Task: estimate the r²SCAN+rVV10 result for tetragonal SnSrBa2N (space group P4/mmm, #123).
Answer: 2p orbital population per N atom (occupied states) 4.7 and barycentre of the filled part of the N 2p band referenced to the Fermi energy -1.31 eV

Q: What does r²SCAN give for tetragonal Ga8PdZr2 (space group P4/mmm, #123)?
A: The average Zr Bader charge is 1.32 e, the average Pd Bader charge is -0.92 e and the average Ga Bader charge is -0.22 e.

Q: What does r²SCAN shifted to the HSE06 gap with spin–orbit coupling give for monoclinic Bi2Sr6SbN (space group P21/c, #14)?
A: The long-wavelength limit of the optical refractive index n∞ is 3.09, the clamped-ion dielectric permittivity ε(∞) is 9.52, the RI at 589 nm is 3.74, the long-wavelength birefringence is 0.115, the 589 nm birefringence is 0.296 and the direct absorption edge (α = 1 μm⁻¹) is 0.76 eV.

Task: estimate the r²SCAN+U shifted to the HSE06 gap result for farringtonite-type Co3(PO4)2 (space group P21/c).
Answer: direct absorption edge (α = 1 μm⁻¹) 4.87 eV, calculated absorption onset relative to the band gap 0.14 eV, direct absorption edge (α = 10 μm⁻¹) 5.98 eV, 589 nm absorption coefficient due to k-conserving transitions 0.00 per μm and ideal solar cell efficiency η (thickness L = 0.5 μm, direct absorption) 0.0 %

Task: estimate the r²SCAN+rVV10 result for triclinic C2H8ONI (space group P-1, #2).
Answer: me* 0.66 m₀

Q: What does HSE give for monoclinic CrP3O9 (space group Cc, #9)?
A: The calculated Eg^dir is 5.26 eV.

Task: estimate the r²SCAN result for tetragonal ordered Ba0.5Ca0.5HgF4 (space group I-4m2, #119).
Answer: calculated energy gap 2.98 eV

Q: What does r²SCAN+U give for monoclinic CrAlGaF6 (space group C2, #5)?
A: The effective DOS Nv (T = 300 K) is 1.3e+21 cm^-3, the VB1–VB2 splitting in the spin channel of the VBM is 0.80 eV and the energy separation between the spin-up and spin-down valence-band maxima is 1.86 eV.